* monoclinic Sc3Au2Ga4 [C2/m, no. 12], (001) facet, 7.3 Å film: PET-MAD-S 1.6 (machine-learned potential) surface energy 1.26 J/m2
* orthorhombic Ga2AlN2P [Imm2, no. 44], (100) facet, 8.5 Å film: PBEsol+D3(BJ) electron affinity 3.86 eV
* NaLi4NBr2 [R-3m], (11-20) surface, 9.5 Å film: HSE06 calculated band gap 2.12 eV
* orthorhombic Mn7As3P [Amm2, no. 38]: PET-OMat-S (machine-learned potential) energy of formation -0.26 eV/atom